Simulation summary

Formula; Symmetry; Functional; Remark; Result
TlErZnS3(0001) slab; R-3m; HSE06, with the vacuum from r2SCAN+rVV10; 4f levels left out; ionisation energy by HSE06 at the most stable face 4.20 eV
LaMgCu(21-31) slab; P-62m; r²SCAN; -; surface energy 0.98 J/m²